Computed values

Q: What does r²SCAN on HSE06 geometries give for the Hf-S pair (HfSi–SO) in alpha-quartz SiO<sub>2</sub> (charge +3, spin 1/2, about C1 symmetry, nucleus: S with 1 O at 1.58 Å and 1 Si at 2.34 Å, part of the defect and with the most spin) (remark: the isotropic part lacks core polarization)?
A: The isotropic ³³S hyperfine coupling a is 72.9 MHz and the axial ³³S hyperfine coupling b (A∥ = a + 2b) is 78.4 MHz.